First-principles data

SnZnTe2 (P4/mmm, #123)
functional: DFT-LDA
DOS near EF (about ±0.2 eV): 0.640 states/eV per atom
average band velocity magnitude at EF: 7.191 10⁵ m/s

Zr2CrB2 (P4/mbm, #127), (001) in-plane biaxial strain of +3%
functional: r2SCAN meta-GGA
remark: not the ground state
DOS near EF (about ±0.2 eV): 0.576 states/eV per atom
electron spin polarization in an energy window around EF: -57.57 %
maximum site-projected spin moment: 2.126 μ_B

TiVO4 (Cmmm, #65), (001) in-plane biaxial strain of +1%
functional: DFT-LDA
remark: doubtful: the average over energy may be far from the value at the Fermi level itself, and can even change the other way
DOS near EF (about ±0.2 eV): 0.481 states/eV per atom

VGeSi (Fdd2, #43), with the lattice vectors of MoGeSi
functional: r2SCAN meta-GGA
DOS near EF (about ±0.2 eV): 0.543 states/eV per atom

PtPdGe2 (P21/m, #11), +3% [010] uniaxial strain
functional: DFT (PBEsol)
DOS near EF (about ±0.2 eV): 0.261 states/eV per atom
strain-induced change in total energy: 4.092 meV per atom
stress along the uniaxial loading direction (positive for tension): 2.792 GPa

GeSb2Se2Te2 (R-3m, #166), ε_biax = +3% in the (0001) plane, all other strains zero
functional: DFT (PBEsol)
DOS near EF (about ±0.2 eV): 0.097 states/eV per atom
strain-induced change in total energy: 16.82 meV per atom
mean biaxial stress (tension positive): 3.277 GPa

Sr2N (R-3m, #166), +1.6% [0001] uniaxial strain
functional: PW91
DOS near EF (about ±0.2 eV): 0.320 states/eV per atom
average band velocity magnitude at EF: 4.716 10⁵ m/s
strain-induced change in total energy: 0.828 meV per atom
stress along the uniaxial loading direction (positive for tension): 0.634 GPa

Fe3Al (Fm-3m)
functional: DFT (PBE)
DOS near EF (about ±0.2 eV): 0.888 states/eV per atom
average band velocity magnitude at EF: 2.528 10⁵ m/s
electron spin polarization in an energy window around EF: -50.18 %
maximum site-projected spin moment: 2.365 μ_B
measured: ordered moment = 2.14 μB (ordered bcc, for Fe, Fe site with eight Fe neighbours)

PbZnS2 (P-6m2)
functional: DFT (PBEsol)
DOS near EF (about ±0.2 eV): 0.127 states/eV per atom

SnGeS2TeSe, free-standing 2D crystal
functional: rSCAN
remark: doubtful
DOS near EF (about ±0.2 eV): 0.201 states/eV per atom

HfZr2C2N (P3m1, #156)
functional: DFT (PBEsol)
DOS near EF (about ±0.2 eV): 0.170 states/eV per atom
ħω_p (directional average): 5.218 eV
in-plane Drude plasma frequency: 5.653 eV
c-axis Drude plasma frequency: 4.217 eV
ρ0λ averaged over transport directions: 15.54 10⁻¹⁶ Ω m²
resistivity–mean free path product in the basal plane: 13.26 10⁻¹⁶ Ω m²

NiPtCu (P3m1, #156)
functional: DFT (PBEsol)
DOS near EF (about ±0.2 eV): 1.183 states/eV per atom
average band velocity magnitude at EF: 3.132 10⁵ m/s
electron spin polarization in an energy window around EF: -61.46 %
maximum site-projected spin moment: 0.511 μ_B

EuRh2As2 (I4/mmm, #139), with the lattice vectors of EuFe2As2
functional: r2SCAN meta-GGA
remark: doubtful
DOS near EF (about ±0.2 eV): 0.658 states/eV per atom
electron spin polarization in an energy window around EF: 19.91 %

SnSi3C2Ge2 (Cmm2, #35)
functional: PBE+D3(BJ)
DOS near EF (about ±0.2 eV): 0.209 states/eV per atom

TiCoGe (P-62m)
functional: DFT (PBEsol)
DOS near EF (about ±0.2 eV): 0.871 states/eV per atom
maximum site-projected spin moment: 0.001 μ_B

WC-type NbN, with the lattice vectors of WN
functional: rSCAN
DOS near EF (about ±0.2 eV): 0.079 states/eV per atom

Os4Hg3Si3 (C2/m, #12)
functional: revTPSS
DOS near EF (about ±0.2 eV): 0.596 states/eV per atom

NbW2Ta (P2/m), -0.8% biaxial strain in the (001) plane
functional: DFT (PBE)
DOS near EF (about ±0.2 eV): 0.722 states/eV per atom
average band velocity magnitude at EF: 5.561 10⁵ m/s
mean biaxial stress (tension positive): -2.318 GPa

hcp Hf (P63/mmc, #194)
functional: DFT (PBE)
DOS near EF (about ±0.2 eV): 0.787 states/eV per atom

rocksalt ScS (Fm-3m, #225), (110) in-plane biaxial strain of +1.5%
functional: r2SCAN meta-GGA
DOS near EF (about ±0.2 eV): 0.526 states/eV per atom
average band velocity magnitude at EF: 7.242 10⁵ m/s
strain-induced change in total energy: 4.335 meV per atom
mean biaxial stress (tension positive): 2.788 GPa

Pd2Ni2SiGe3 (Pm), -2% biaxial strain in the (001) plane
functional: DFT (PBE)
DOS near EF (about ±0.2 eV): 0.300 states/eV per atom

GdRu3 (Pm-3m)
functional: PBEsol+U
DOS near EF (about ±0.2 eV): 1.365 states/eV per atom
average band velocity magnitude at EF: 3.909 10⁵ m/s
electron spin polarization in an energy window around EF: 20.26 %
maximum site-projected spin moment: 7.003 μ_B

SnGeSi (P3m1), -1% uniaxial strain along [11-20]
functional: r2SCAN meta-GGA
DOS near EF (about ±0.2 eV): 0.019 states/eV per atom
strain-induced change in total energy: 0.878 meV per atom
stress along the uniaxial loading direction (positive for tension): -1.105 GPa

MoN (P63/mmc, #194)
functional: r²SCAN+rVV10
DOS near EF (about ±0.2 eV): 0.350 states/eV per atom

PbSiGe2 (Pmm2, #25), +1.6% [100] uniaxial strain, lateral dimensions fixed
functional: DFT (PBEsol)
DOS near EF (about ±0.2 eV): 0.080 states/eV per atom
strain-induced change in total energy: 2.024 meV per atom
stress along the uniaxial loading direction (positive for tension): 1.568 GPa

ZrN (P63/mmc), +1% uniaxial strain along [0001], other dimensions held
functional: AM05
DOS near EF (about ±0.2 eV): 0.276 states/eV per atom

GaAlNP (Pmm2, #25)
functional: PBE+D3(BJ)
remark: doubtful
DOS near EF (about ±0.2 eV): 0.034 states/eV per atom

KNa3Ga6 (I4mm, #107), (001) in-plane biaxial strain of -3%
functional: DFT-LDA
remark: doubtful: the k-mesh, or the interpolation on it, may be too coarse
DOS near EF (about ±0.2 eV): 0.087 states/eV per atom

L10 PdNi
functional: r2SCAN meta-GGA
DOS near EF (about ±0.2 eV): 1.287 states/eV per atom
average band velocity magnitude at EF: 3.233 10⁵ m/s
electron spin polarization in an energy window around EF: -79.29 %
arithmetic mean of the Voigt and Reuss shear moduli: 77.25 GPa
Young's modulus (Voigt–Reuss–Hill average): 205.1 GPa
elastic tensor component C11: 296.8 GPa

WReTe4 (P-6m2, #187), under 6 GPa
functional: r2SCAN meta-GGA
DOS near EF (about ±0.2 eV): 0.533 states/eV per atom

WMoN2 (P-3m1)
functional: DFT (PBE)
DOS near EF (about ±0.2 eV): 0.455 states/eV per atom
average band velocity magnitude at EF: 7.121 10⁵ m/s

WTiO4 (Cmmm), +2% uniaxial strain along [001]
functional: LAK
DOS near EF (about ±0.2 eV): 0.623 states/eV per atom